- adsorbate-free Ru(0001) surface, ordered monolayer of the thiol C12H26S (R-SH → RS* + ½ H2, R = dodecyl), 3.97 molecules/nm², 1 per cell: r2SCAN+rVV10 on rev-vdW-DF2 geometries (remark: not checked against measurements) ΔE$_{rxn}$ per molecule (vs uncoated surface + gas, negative if favourable) -3.30 eV, φ (uncoated substrate) 5.17 eV